DFT results

1. Ni2Co2O5 (Cm): r2SCAN+U density 5.80 g/cm³, energy above competing phases 89 meV/atom
2. silver indium sulfide (R-3m): r²SCAN density 5.97 g/cm³, energy above competing phases 44 meV/atom, cohesive energy 3.33 eV/atom; vs experimental value: AgInS2 (laforetite, I-42d): density = 4.92 g/cm³
3. Li₂ZnGeS₄ (Pc): r2SCAN+rVV10 density 2.94 g/cm³, energy above competing phases -24 meV/atom, cohesive energy 3.70 eV/atom; vs experimental value: Li2ZnGeS4 (α, orthorhombic): density = 2.922 g/cm³ (X-ray density)
4. ScRh₃B (Pm-3m): r²SCAN bulk modulus 214 GPa
5. ScNi3BeGa (R3m): r²SCAN density 6.88 g/cm³, energy above competing phases 44 meV/atom, cohesive energy 4.60 eV/atom, states at Fermi level 0.35 per eV per atom
6. OsSbP (P2₁/c): r2SCAN+rVV10 volume 17.9 Å³/atom
7. ordered Cs₀.₅Rb₀.₅AlTiO₄ (P-4): r²SCAN net magnetic moment 0.00 μB/atom
8. SrRu₂Ge₂ (I4/mmm): r²SCAN formation energy -0.55 eV/atom